Computed values

RPBE//rev-vdW-DF2 predicts that the reaction Mo(CH2CCH2)Cp(CO)2* → MoCp(CO)2* + CH2CCH2* on Mo(321) (remark: the barrier may be too low, as DFT didn't follow the whole path) has an intrinsic activation energy of the surface step, from the adsorbed reactant of 1.02 eV.

optB88-vdW//rev-vdW-DF2 predicts that the decomposition of adsorbed SiH2N(C(CH3)(NCH(CH3)2))(CH(CH3)2) to adsorbed SiHN(C(CH3)(NCH(CH3)2))(CH(CH3)2) and an adsorbed hydrogen atom on the Co/Si-terminated (100) surface of CoSi (remark: the same calculation in rev-vdW-DF2 missed its lab check) has an intrinsic activation energy of the surface step, from the adsorbed reactant of 0.45 eV.

r2SCAN+rVV10//rev-vdW-DF2 gives SiClN(C(CH3)(NCH3))(CH3)* → SiN(C(CH3)(NCH3))(CH3)* + Cl* on the Ni/Si-terminated NiSi(111) surface (remark: the same calculation in rev-vdW-DF2 missed its lab check; the surface itself rearranges) an intrinsic activation energy of the surface step, from the adsorbed reactant of 0.05 eV.

RPBE//rev-vdW-DF2 gives the reaction CH3C(C)CHCC* → CH3C(C)CHC* + C* on Ru(0001) an intrinsic activation energy of the surface step, from the adsorbed reactant of 0.96 eV.

rev-vdW-DF2 predicts that *CH3N → *CH3 + *N on the Co/Si-terminated CoSi2(110) facet (remark: this method missed its lab check) has an intrinsic activation energy of the surface step, from the adsorbed reactant of 2.34 eV.

rev-vdW-DF2 predicts that the dissociation of Mo(NH3)F2* into MoF2* and NH3* on Mo/N-terminated β-Mo2N(001) (remark: this method missed its lab check) has an intrinsic activation energy of the surface step, from the adsorbed reactant of 0.67 eV.

RPBE//rev-vdW-DF2 gives the reaction Al(N(CH3)2)(Cp)* → Al(Cp)* + N(CH3)2* on Al/Ir-terminated IrAl(110) (remark: the barrier may be far too high, as the path may not begin at the reactant's lowest pose) an intrinsic activation energy of the surface step, from the adsorbed reactant of 0.95 eV.

rev-vdW-DF2 gives chd ligand loss on Rh(211) (RhO(chd)* → RhO* + chd*) (chd: 1,3-cyclohexadiene) (remark: this method missed its lab check; the barrier may be too low, as DFT didn't follow the whole path) an intrinsic activation energy of the surface step, from the adsorbed reactant of 0.12 eV.

RPBE//rev-vdW-DF2 predicts that the loss of one F atom from adsorbed PF3 to the Ir(111) surface, leaving PF2* and F* has an intrinsic activation energy of the surface step, from the adsorbed reactant of 1.54 eV and an energy of the activated complex relative to the reactant in the gas phase of 0.21 eV.

r2SCAN+rVV10//rev-vdW-DF2 predicts that the reaction AlH2(Cp)* → AlH(Cp)* + H* on Al/Co-terminated CoAl(110) (remark: the same calculation in rev-vdW-DF2 missed its lab check; the slab's lower magnetic state isn't used) has an intrinsic activation energy of the surface step, from the adsorbed reactant of 0.05 eV and an energy of the activated complex relative to the reactant in the gas phase of -4.49 eV.

optB88-vdW//rev-vdW-DF2 gives the fragmentation of BHN(C(CH3)(NCH(CH3)2))(CH(CH3)2) adsorbed on Cu(111) into the surface species BH and N,N'-diisopropylacetamidinate (iPr-amd: N,N'-diisopropylacetamidinate) (remark: the same calculation in rev-vdW-DF2 missed its lab check) an intrinsic activation energy of the surface step, from the adsorbed reactant of 1.32 eV.

r2SCAN+rVV10//rev-vdW-DF2 gives the reaction Mo((CH3)3CN)2(N(CH3)2)2* → Mo((CH3)3CN)2(CH3NCH2)(N(CH3)2)* + H* on Si-terminated Mo3Si(110) (remark: the same calculation in rev-vdW-DF2 missed its lab check) an intrinsic activation energy of the surface step, from the adsorbed reactant of 0.89 eV and an energy of the activated complex relative to the reactant in the gas phase of -2.49 eV.

optB88-vdW//rev-vdW-DF2 predicts that the loss of one H atom from adsorbed CH3C(CH)(CH3)NH2 to the Ni(111) surface, leaving CH3C(C)(CH3)NH2* and H* (remark: the same calculation in rev-vdW-DF2 missed its lab check) has an intrinsic activation energy of the surface step, from the adsorbed reactant of 0.40 eV.

r2SCAN+rVV10//rev-vdW-DF2 gives the reaction Ti(CH3CH(CH3)O)* → Ti(CH3C(CH3)O)* + H* on N/Ti-terminated TiN(100) (remark: the same calculation in rev-vdW-DF2 missed its lab check; the barrier may be too low, as DFT didn't follow the whole path; the top lies below the separated reactants or products) an intrinsic activation energy of the surface step, from the adsorbed reactant of 0.75 eV.

rev-vdW-DF2 predicts that C2H2(ad) → 2 CH(ad) on RuSi(110) (CsCl type, Ru/Si-terminated) (remark: this method missed its lab check) has an intrinsic activation energy of the surface step, from the adsorbed reactant of 1.19 eV and an energy of the activated complex relative to the reactant in the gas phase of -0.68 eV.

r2SCAN+rVV10//rev-vdW-DF2 gives CH3C(CH2)N* dissociation into CH3CCH2* and N* on the N-terminated ε-TaN(10-11) surface (remark: the same calculation in rev-vdW-DF2 missed its lab check) an intrinsic activation energy of the surface step, from the adsorbed reactant of 1.79 eV.

rev-vdW-DF2 gives the reaction SiH2I* → SiHI* + H* on Si-terminated IrSi(011) (axes b < a < c) (remark: this method missed its lab check) an intrinsic activation energy of the surface step, from the adsorbed reactant of 0.21 eV.

RPBE//rev-vdW-DF2 gives COOH(a) → CO2(a) + H(a) on the Si-terminated (10-12) face of NbSi2 an intrinsic activation energy of the surface step, from the adsorbed reactant of 0.81 eV.

r2SCAN+rVV10//rev-vdW-DF2 gives *CH3Cl → *CH3 + *Cl on the Al/Rh-terminated RhAl(110) facet (remark: the same calculation in rev-vdW-DF2 missed its lab check) an intrinsic activation energy of the surface step, from the adsorbed reactant of 0.69 eV and an energy of the activated complex relative to the reactant in the gas phase of 0.10 eV.

RPBE//rev-vdW-DF2 gives O loss from CH3C(O)2CHC(CH3)O* to give acac* + O* on Co(0001) (acac: acetylacetonate) an intrinsic activation energy of the surface step, from the adsorbed reactant of 0.11 eV.

optB88-vdW//rev-vdW-DF2 predicts that *CH2NH → *CH2N + *H on the Al/Ni-terminated NiAl(110) facet (remark: the same calculation in rev-vdW-DF2 missed its lab check) has an intrinsic activation energy of the surface step, from the adsorbed reactant of 1.09 eV and an energy of the activated complex relative to the reactant in the gas phase of -0.13 eV.

RPBE//rev-vdW-DF2 gives CH3Cl(ads) → CH3(ads) + Cl(ads) on Si-terminated C54-phase TiSi2(111) (remark: the reactant is unbound in this method, so this means little) an intrinsic activation energy of the surface step, from the adsorbed reactant of 0.91 eV.

r2SCAN+rVV10//rev-vdW-DF2 gives surface decomposition of SiClF* to SiF* + Cl* on the Si termination of tetragonal-phase MoSi2(112) (remark: the same calculation in rev-vdW-DF2 missed its lab check) an intrinsic activation energy of the surface step, from the adsorbed reactant of 0.38 eV.

optB88-vdW//rev-vdW-DF2 gives H2* dissociation into 2 H* on the Si/Ti-terminated Ti5Si3(0001) surface (remark: the same calculation in rev-vdW-DF2 missed its lab check; the program warned about an electronic state; the saddle is mainly another motion than the bond's breaking) an intrinsic activation energy of the surface step, from the adsorbed reactant of 0.12 eV and an energy of the activated complex relative to the reactant in the gas phase of -0.23 eV.

rev-vdW-DF2 predicts that the reaction CH2CHCC* → CHCHCC* + H* on Si-terminated PtSi(011) (axes b < a < c) (remark: this method missed its lab check; the surface itself rearranges) has an intrinsic activation energy of the surface step, from the adsorbed reactant of 1.08 eV.

rev-vdW-DF2 gives the reaction AlHBr* → AlH* + Br* on W(110) (remark: this method missed its lab check) an intrinsic activation energy of the surface step, from the adsorbed reactant of 0.24 eV.

rev-vdW-DF2 gives Al(CH3)I(a) → AlI(a) + CH3(a) at the Al-terminated Al3Ti(110) surface (remark: this method missed its lab check; the top lies below the separated reactants or products) an intrinsic activation energy of the surface step, from the adsorbed reactant of 0.46 eV.

r2SCAN+rVV10//rev-vdW-DF2 predicts that the reaction chain-C6* → CCCCC* + C* on Ni-terminated δ-Ni2Si(100) (axes b < a < c) (chain-C6: a chain of bare carbon atoms) (remark: the same calculation in rev-vdW-DF2 missed its lab check; the barrier may be too low, as DFT didn't follow the whole path) has an intrinsic activation energy of the surface step, from the adsorbed reactant of 1.56 eV.

optB88-vdW//rev-vdW-DF2 predicts that the elementary step CHCHCHCHCHCHCHC* → CHCHCHCH* + CHCHCHC* on θ-CuAl2(001) with Al termination (remark: the same calculation in rev-vdW-DF2 missed its lab check) has an intrinsic activation energy of the surface step, from the adsorbed reactant of 1.43 eV.